r2SCAN gives HfTa2Zr3N6 [P-6m2, no. 187] a phonon-limited basal-plane resistivity at 300 K of 88.17 μΩ-cm, a dimensionless electron–phonon coupling λel-ph of 0.645 and a mean free path le of conduction electrons at 300 K of 3.432 nm.